Computed values

r2SCAN molecular dynamics gives the recoil ejection of F from the surface of Si(100)-2×1 fully covered by F-Si-Si-F dimers (momentum imparted along the outward normal to the topmost atom, F, held to the surface by 1 F-Si bond, 1.18 nm² surface cell at 0 K) (remark: this method missed its lab check on differences between elements' cohesive energies) a threshold recoil energy of 6.78 eV and a ratio of the threshold recoil energy to the frozen-atom removal energy of 1.19.